Q: What does LDA+SOC give for Li2ZrTeO6 (R3, #146) (-0.8% biaxial strain in the (0001) plane)?
A: The me* is 0.84 m₀.

Task: estimate the LDA result for HfZr3S8 (P-43m, #215).
Answer: me* 0.31 m₀

Experiment gives unstrained ZnTe (cubic (Td), F-43m) an electron mass of 0.12 m_e (single crystal).
Q: What does PBEsol+D3 give for zinc telluride (+2.4% biaxial strain in the (001) plane)?
A: The me* is 0.06 m₀.

Task: estimate the mBJ result for KMgNiO6I (P312).
Answer: me* 1.34 m₀

Task: estimate the AM05 result for Li3AlH6 (R-3) (+1% uniaxial strain along [0001]).
Answer: me* 0.63 m₀

Task: estimate the PBE+D3(BJ)-ATM result for scandium orthophosphate (I-4, #82) (remark: doubtful).
Answer: me* 0.69 m₀

Q: What does PBE+D3(BJ) give for GaB4P5 (Cm, #8)?
A: The me* is 0.30 m₀.

Q: What does PBE give for SnSi7C8 (Cm, #8) (-4.5% uniaxial strain along [001], other dimensions held)?
A: The me* is 0.37 m₀.

Q: What does r2SCAN give for Li2SrSnS4 (I-42m, #121) (+2.4% uniaxial strain along [100]) (remark: doubtful)?
A: The me* is 0.72 m₀.

Task: estimate the PBE result for Sr2PbTiO6 (P4mm, #99) (+4.5% shear strain between [110] and [001]).
Answer: me* 0.34 m₀

Q: What does mBJ give for cubic caesium antimonide?
A: The me* is 0.48 m₀.

Task: estimate the PBE result for ZnGeTi2O6 (R3, #146) (-3% biaxial strain in the (0001) plane, other dimensions held) (remark: doubtful).
Answer: me* 1.70 m₀

Q: What does PBE give for SnWO5 (I4mm, #107) (remark: doubtful)?
A: The me* is 1.40 m₀.

Task: estimate the PBEsol result for ScAlN2 (P2/m, #10).
Answer: me* 0.30 m₀

Q: What does LDA give for Mg3Zn2Cd3Te8 (Pm)?
A: The me* is 0.10 m₀.

Q: What does LDA give for Tl2SnGeCl6 (Pm, #6) (remark: doubtful)?
A: The me* is 0.57 m₀.